First-principles data

When RbKLi2Se2 [P4mm] (-3% biaxial strain in the (110) plane) is calculated with PBEsol, the lowest zone-center optical phonon frequency (negative if imaginary) is 76.51 cm^-1, the average ε∞ is 4.212 and the zero-frequency electronic refractive index (directional average) is 2.052.